{"compound": "Sn3SSe2", "space_group": "No. 164", "method": "GGA-PBEsol", "average volume per atom [Å3/atom]": 22.5}
{"compound": "CaCu5", "space_group": "No. 216", "method": "GGA-PBE", "density ρ [g/cm^3]": 6.714, "mean nearest-neighbor separation [Å]": 2.631, "a [Å]": 7.074, "average first-shell bond length around the Cu site [Å]": 2.686}
{"compound": "PbZnSeTe", "space_group": "No. 160", "method": "LDA", "lowest optical phonon frequency at Γ (imaginary shown as negative) [1/cm]": 22.22}
{"compound": "LaInBi", "space_group": "No. 109", "method": "r²SCAN+rVV10", "formation energy [eV per atom]": -0.61}
{"compound": "AlBC", "space_group": "No. 187", "method": "MACE-MPA-0 (machine-learned potential)", "formation energy [eV per atom]": 0.20}
{"compound": "PbTiSe3", "space_group": "No. 38", "method": "GGA-PBE", "hole effective mass (harmonic mean over directions) [m_0]": 0.969}
{"compound": "TaMo2N3", "space_group": "No. 187", "method": "LDA (VWN)", "theoretical energy band gap [eV]": 0.00}
{"compound": "HfTi2VS8", "space_group": "No. 47", "system": "ε_biax = +2% in the (100) plane, all other strains zero", "method": "GGA-PBE", "largest single-site spin moment (m_max) [Bohr magnetons]": 1.029, "strain energy [meV/atom]": 8.379, "average in-plane stress (σ_xx + σ_yy)/2 (tensile > 0) [GPa]": 3.131}
{"compound": "ordered In0.5Ga0.5Se", "system": "two-dimensional (2D) nanosheet", "method": "GGA-PBE", "lowest optical phonon frequency at Γ (imaginary shown as negative) [1/cm]": 44.48}
{"compound": "Ta3NbN4O4", "space_group": "No. 8", "system": "(100) in-plane biaxial strain of -2%", "method": "GGA-PBE", "average volume per atom [Å3/atom]": 13.5}
{"compound": "TiSiC2", "space_group": "P63mc", "system": "+1.6% biaxial strain in the (11-20) plane", "method": "SCAN", "average volume per atom [Å3/atom]": 12.0}
{"compound": "TaWCrP3", "space_group": "P3m1", "method": "LDA", "average volume per atom [Å3/atom]": 13.7}